Computed values

| compound | functional | result |
|---|---|---|
| a Σ27(552) grain boundary in Mo with S for its roomy atom and S for its tight atom | r²SCAN (our DFT code, on a learned potential's structure) | specific resistance 1.206 fΩ m² |
| Σ = 13 (134) boundary in molybdenum with an atom missing from the expanded site | r²SCAN (CP2K, on a learned potential's structure) | specific resistance 0.9347 fΩ m² |
| Si-doped Ir Σ11(113) grain boundary (substitution at the loose site) | r²SCAN (our DFT code, on a learned potential's structure) | specific resistance 1.083 fΩ m² |
| C$_{2}$F$_{4}$ release from H(H$_{3}$C)$_{2}$Si-CF$_{2}$CF$_{3}$ | ωB97M-V (PySCF) | barrier 2.349 eV; reaction energy 0.262 eV |